First-principles data

With PET-OMAD-S (machine-learned potential), we obtain for a nanosheet of ZrSSe in P6₃mc, #186 (1 layer) (remark: doubtful: it includes the strain energy of another functional's geometry) a heat of formation of -1.32 eV atom⁻¹.
With PBEsol, we obtain for BaPbSr₂HF₇ in Pm, #6 a heat of formation of -3.11 eV atom⁻¹.
With r2SCAN, we obtain for ordered Si₀.₅Ge₀.₅O₂ in C222₁, #20 a heat of formation of -2.37 eV atom⁻¹.
Calculations on Pb₂Sn₂P₂BrCl in P2/m, #10 with PBE yield a heat of formation of -0.38 eV atom⁻¹.
Calculations on rock-salt HfN in Fm-3m with PBEsol (remark: doubtful: it includes the strain energy of another functional's geometry) yield a heat of formation of -1.89 eV atom⁻¹. Experimentally, it has a formation enthalpy of -369.4 kJ/mol (NaCl type).
With PBEsol, we obtain for RuRhAl2 in P4/mmm a heat of formation of -0.89 eV atom⁻¹.
With PBE, we obtain for Ta₂ScYO₈ in P1, #1 (remark: doubtful: it includes the strain energy of another functional's geometry) a heat of formation of -3.21 eV atom⁻¹.
Calculations on ordered Ga₁.₅Al₀.₅O₃ in R3, #146 with PBE+D3(BJ) (remark: doubtful: it includes the strain energy of another functional's geometry) yield a heat of formation of -2.17 eV atom⁻¹.
With PET-OMat-S (machine-learned potential), we obtain for Pt₃Cu₂La in Cmmm, #65 a heat of formation of -0.66 eV atom⁻¹.
With PBE+D3(BJ), we obtain for a nanosheet of ordered In₀.₅Ga₀.₅Se in R3m, #160 (1 layer) a heat of formation of -0.43 eV atom⁻¹.
Calculations on NbGaS₂Se₂ in Pm, #6 with SevenNet-l3i5+D3(BJ) (machine-learned potential) yield a heat of formation of -0.69 eV atom⁻¹.
Calculations on ordered Zr₀.₂₅Ti₀.₇₅O₂ in Cmmm, #65 with LDA yield a heat of formation of -3.46 eV atom⁻¹.
With MACE-MPA-0 (machine-learned potential), we obtain for a nanosheet of WNbS₄ in Pm, #6 (1 layer) (remark: doubtful: it includes the strain energy of another functional's geometry) a heat of formation of -0.93 eV atom⁻¹.
Calculations on Ga₂In₂STe₃ in P3m1, #156 with rev-vdW-DF2 yield a heat of formation of -0.36 eV atom⁻¹.
Calculations on AlIn₅P₆ in Pmm2, #25 with r2SCAN yield a heat of formation of -0.43 eV atom⁻¹.
With r2SCAN, we obtain for In4GaP5 in R3m (remark: doubtful: it includes the strain energy of another functional's geometry) a heat of formation of -0.38 eV atom⁻¹.
Calculations on Ni₉PtFe₂ in P3̄m1, #164 with SevenNet-0 (machine-learned potential) yield a heat of formation of -0.02 eV atom⁻¹.
With LDA, we obtain for In4Al2P3As3 in Cm (remark: doubtful: it includes the strain energy of another functional's geometry) a heat of formation of -0.30 eV atom⁻¹.
Calculations on Zn₃SO₂ in Cmc2₁, #36 with MACE-MPA-0 (machine-learned potential) yield a heat of formation of -1.26 eV atom⁻¹.
Calculations on Cd₂RbCsBr₆ in Fm3̄m, #225 with MACE-MPA-0 (machine-learned potential) yield a heat of formation of -1.37 eV atom⁻¹.
Calculations on Ru₂VTa in P4/mmm, #123 with PBEsol yield a heat of formation of -0.26 eV atom⁻¹.
With SevenNet-l3i5 (machine-learned potential), we obtain for a sheet of WSeTe in P63mc (1 layer) (remark: doubtful: it includes the strain energy of another functional's geometry) a heat of formation of -0.31 eV atom⁻¹.
With PET-OMat-S (machine-learned potential), we obtain for MoTa₃W₂Nb₄ in Amm2, #38 a heat of formation of -0.04 eV atom⁻¹.
Calculations on inverse perovskite PbCa₃O with MS2 (remark: doubtful: it includes the strain energy of another functional's geometry) yield a heat of formation of -1.59 eV atom⁻¹.
With PBEsol, we obtain for In2TaVO8 in Amm2 a heat of formation of -2.16 eV atom⁻¹.
Calculations on TlLiNa₂Te₃ in P4/mmm, #123 with PBE yield a heat of formation of -0.50 eV atom⁻¹.
Calculations on TaGeC₂ in P6₃mc, #186 with PBE (remark: doubtful: it includes the strain energy of another functional's geometry) yield a heat of formation of 0.38 eV atom⁻¹.
With rev-vdW-DF2, we obtain for orthorhombic palladium disulfide a heat of formation of -0.38 eV atom⁻¹. When it is measured, the formation enthalpy is -19.4 kcal/mol, or -0.28 eV/atom (298 K).
With r2SCAN+rVV10, we obtain for a nanosheet of indium monoselenide in R3m, #160 (1 layer) (remark: doubtful: it includes the strain energy of another functional's geometry) a heat of formation of -0.60 eV atom⁻¹.
With vdW-DF-cx, we obtain for MoSTe in P3̄m1, #164 (remark: doubtful: it includes the strain energy of another functional's geometry) a heat of formation of -0.59 eV atom⁻¹.
Calculations on ordered Sn₀.₅Ge₀.₁₂₅Si₀.₃₇₅ in Pm, #6 with LDA yield a heat of formation of 0.13 eV atom⁻¹.
With PBEsol, we obtain for Cu₃InSc₂O₆ in C2/m, #12 a heat of formation of -2.00 eV atom⁻¹.